r2SCAN+rVV10 predicts that the etch step (*O)3Si(NH2) + HCl(g) → (*O)2SiCl(NH2) + *OH (HCl breaking the Si-O back bond) on (101)-oriented α-cristobalite SiO2 with 4.9 single surface silanol groups per square nanometer (supercell cross-section 1.63 nm²) (remark: charges from the smooth valence density) has a net Bader charge on the atoms originating from the gas at the transition state of -0.05 e and a combined Bader charge of the atoms originally in the gas phase, with the products still adsorbed of -0.07 e.